First-principles data

compound & symmetry & case & theory & remark & result \\
\hline
MgInSbTe & I212121 & - & HSE06 & - & computed Eg 1.60 eV \\
V₅S₈ & C2/m, No. 12 & (11-1)-oriented surface & r2SCAN & on (11−1), next to S and V & H₂ dissociation barrier starting from the gas-phase molecule at the r2SCAN level 0.92 eV; r2SCAN energy of H₂ fragments coadsorbed on neighboring sites 0.73 eV; TS energy for H₂ bond scission calculated with the r2SCAN meta-GGA 0.92 eV \\
BaCuH & P63/mmc & - & r2SCAN & - & elastic shear modulus 13 GPa; E 35 GPa \\
CaTaSiO₄N & C2/c, No. 15 & - & r2SCAN & - & E_form -2.74 eV/atom \\